Computed values

Crystal	Space group	System	Method	Remark	Result
SrSn2O3	Pcca	neutral O vacancy, site 8f at 0.07 0.16 0.95, O-rich	r2SCAN+rVV10	-	formation energy E_f 4.81 eV
LaPdBi	F-43m	C on Bi's site, in the growth that favours it most	r2SCAN+rVV10 with HSE06 band edges	-	formation energy E_f of the defect with charge +1 for a Fermi level at the top of the valence band 4.80 eV; formation energy E_f of the defect with charge 0 for a Fermi level at the top of the valence band 4.53 eV; formation energy E_f of the defect with charge -1 for a Fermi level at the top of the valence band 4.54 eV
LiTaO3	Pnma	Ti on Ta's site	r2SCAN with HSE06 band edges	-	(1+/0) defect level above the top of the valence band 0.70 eV; (1+/0) defect level below the bottom of the conduction band 3.54 eV; (0/1−) defect level above the top of the valence band 0.86 eV; (0/1−) defect level below the bottom of the conduction band 3.38 eV
As2O5 (diarsenic pentoxide)	P2_12_12_1	Li interstitial defect, chemical potentials set by the host's decomposition products	r2SCAN with HSE06 band edges	further charges may be stable	formation energy E_f of the defect with charge +1 for a Fermi level at the top of the valence band -2.24 eV
Cu2Mg(PO4)2	P1	(100) facet, top layer half a layer of Cu, then O, O and Mg, from the bulk band edges	DFT (r2SCAN)	-	ionisation energy 6.81 eV
RuGa3	P42/mnm	(111) surface, ending in 2 Ga over Ru	DFT (r2SCAN)	-	workfunction 4.47 eV
YSe2 (yttrium diselenide)	P2_1/c	(001) facet, top layer YSe2, then YSe2, from the bulk band edges	hybrid DFT (HSE06)	-	electron affinity χ 4.27 eV
GeAsSe	Pnna	As vacancy	DD-RSH-CAM	-	(3+/2+) defect level above the top of the valence band 0.06 eV; (3+/2+) defect level below the bottom of the conduction band 2.50 eV; (2+/1+) defect level above the top of the valence band 0.33 eV; (2+/1+) defect level below the bottom of the conduction band 2.23 eV; (1+/0) defect level above the top of the valence band 1.04 eV; (1+/0) defect level below the bottom of the conduction band 1.52 eV
β-trisilicon tetranitride	P6_3/m	O incorporated on the N sublattice adjacent to P incorporated on the Si sublattice	PBE0	the host may rearrange around O_N(-1)	association energy for (O_N-P_Si)⁰ formed from O_N¹⁻ + P_Si¹⁺ (energy cost of separating the pair) 3.01 eV; association energy for (O_N-P_Si)²⁻ formed from O_N¹⁻ + P_Si¹⁻ (energy cost of separating the pair) 1.99 eV
Rb3Tl2I5	C2/m	missing Rb atom, 4i site, fractional coordinates 0.2, 0, 0.8, growth regime where this defect forms most readily	r2SCAN+rVV10 with HSE06 band edges	further charges may be stable	formation energy for EF in the middle of the band gap 0.44 eV
Ba2Mg(BO3)2	R-3m	Mg vacancy	hybrid DFT (HSE06)	further charges may be stable	(0/2−) defect level above the top of the valence band 0.74 eV; (0/2−) defect level below the bottom of the conduction band 5.87 eV
Zn2TiO4 (dizinc titanate)	Imma	(001) facet, top layer Ti2O4, then Zn, from the bulk band edges	hybrid DFT (HSE06)	-	electron affinity χ 3.88 eV